DFT results

Within HSE06, NbWAl (space group Imma) (remark: without LO-TO splitting) is found to have a top zone-centre optical mode of 533 cm⁻¹. Sn2Ru (space group I4/mcm) ((100) in-plane biaxial strain of -1.6%) was studied in HSE06 (remark: without LO-TO splitting), where its top zone-centre optical mode equals 253 cm⁻¹. Within PET-OMat-S (machine-learned potential), Al4RhCaSi2 (space group P4/mmm) (remark: without LO-TO splitting) is found to have a top zone-centre optical mode of 414 cm⁻¹. Ni2RhSc3 (space group P4/mmm) was studied in PBEsol (remark: without LO-TO splitting), where its top zone-centre optical mode equals 288 cm⁻¹. Within PBEsol, LaYNi4In2 (space group P-6m2) (remark: without LO-TO splitting) is found to have a top zone-centre optical mode of 212 cm⁻¹. barium stannate (BaSnO3) (space group R-3c) (using the PbSnO3 cell parameters) was studied in PBEsol (remark: without LO-TO splitting), where its top zone-centre optical mode equals 792 cm⁻¹. Experimentally, BaSnO3 (cubic perovskite, Pm-3m) has a highest zone-centre phonon of 723 cm⁻¹ (single crystal, LO3 mode, flux-grown, far-IR spectroscopy). W2ScNaO8 (space group I-4) was studied in PBEsol (remark: without LO-TO splitting), where its top zone-centre optical mode equals 896 cm⁻¹. Be2PN3 (space group Cmc21) (-0.75% strain applied along the [001] axis) was studied in r²SCAN+D3(BJ)-ATM (remark: without LO-TO splitting), where its top zone-centre optical mode equals 1036 cm⁻¹. Mg2Mn2Ti (space group I4/mmm) was studied in PBEsol (remark: doubtful; without LO-TO splitting), where its top zone-centre optical mode equals 286 cm⁻¹. Within HSE06, Ni5Pt (space group P-6m2) ((0001) in-plane biaxial strain of +1.5%) (remark: doubtful; without LO-TO splitting) is found to have a top zone-centre optical mode of 267 cm⁻¹. tantalum digermanide (TaGe2) (space group P6222) (pressure: 20 GPa) was studied in PET-OMAD-S (machine-learned potential) (remark: without LO-TO splitting), where its top zone-centre optical mode equals 289 cm⁻¹. Within MACE-MPA-0 (machine-learned potential), Nb2VMn3 (space group P4/mmm) (+3% biaxial strain in the (110) plane, other dimensions held) (remark: without LO-TO splitting) is found to have a top zone-centre optical mode of 238 cm⁻¹. Within r2SCAN, VRb2Cl3F (space group Immm) (+0.8% strain applied along the [001] axis) (remark: not the ground state; without LO-TO splitting) is found to have a top zone-centre optical mode of 363 cm⁻¹. Ca2RbO6At (space group R-3) was studied in PBEsol (remark: without LO-TO splitting), where its top zone-centre optical mode equals 661 cm⁻¹. MgTi3C (space group Pm-3m) was studied in LDA (remark: without LO-TO splitting), where its top zone-centre optical mode equals 672 cm⁻¹. CaPdAg4 (space group F-43m) was studied in r2SCAN (remark: without LO-TO splitting), where its top zone-centre optical mode equals 256 cm⁻¹.